mBJ gives yttrium niobate (YNbO4) (Cmmm) a theoretical minimum direct band gap of 3.263 eV. When YNbO4 (C2/c) is measured, the optical gap is 4.4 eV (luminescence excitation spectrum).
r²SCAN predicts that IrPtGe2 (Pmn21) (+1.6% biaxial strain parallel to (001)) has a distance from Ir to its farthest first-shell neighbor of 3.093 Å and a perpendicular strain ε⊥ along the (001) normal of -1.555 %.
WC predicts that Fe3Al (Fm-3m) has a DOS within ~0.2 eV of EF of 0.899 states/eV per atom, an average vF of 2.347 10⁵ m/s, a spin polarization around the Fermi energy of -25.97 % and a largest atomic spin magnetic moment of 2.281 Bohr magnetons. Measurements on it find an ordered moment of 2.14 μB (D03, for Fe, the other Fe site, not Fe1).
HSE06@PBE predicts that Zn2SiGeN4 (Pc) (+1% biaxial strain parallel to (001)) has a theoretical VBM–CBM gap of 4.04 eV.
LDA gives Cs2RbTaO8 (I-42m) (+3% biaxial strain parallel to (001)) a theoretical minimum direct band gap of 3.532 eV.
PBE gives a 2D sheet of GeBi2Te4 a conduction band minimum below the vacuum level of 4.13 eV.
PBE+SOC predicts that gallium(III) nitride (GaN) (Fm-3m) (same cell size and shape as ScN) (remark: doubtful) has a DOS within ~0.2 eV of EF of 0.091 states/eV per atom.
optB88-vdW gives Sr2PdAu3Ge4 (Ibam) (Ibam order with 25% unlike pairs) (remark: doubtful: it includes the strain energy of another functional's geometry) an enthalpy of formation of -0.54 eV per atom.
PBEsol gives Hf2Ti2VN5 (I4/mmm) (at 8 GPa) a change in cell volume of -2.606 %.
PBEsol predicts that SiO2 (P6422) (+1.6% biaxial strain in the (0001) plane, other dimensions held) has a ΔE vs. the undeformed cell of 5.680 meV/atom and a mean in-plane stress σ∥ (positive = tensile) of 4.401 GPa.
PBE predicts that L12 Fe3Pt has a magnetic moment per atom of 2.17 μB/atom. Experiment gives it a saturation moment per atom of 2.24 μB (Cu3Au type, 0 K, ordered state).
PBE gives In4AlN3As2 (R3m) (same cell size and shape as In4AlN3P2) an average nearest-neighbor distance ⟨dNN⟩ of 2.210 Å and a ⟨d⟩ from the As site to its 4 NNs of 2.535 Å.